{"formula": "1T-HfS2", "sg": "P-3m1", "case": "interstitial Ti", "xc": "DFT-HSE06", "closest titanium–sulfur distance, charge state +3 [Å]": 2.48, "closest titanium–sulfur distance, charge state +2 [Å]": 2.54, "closest titanium–sulfur distance, charge state +1 [Å]": 2.53}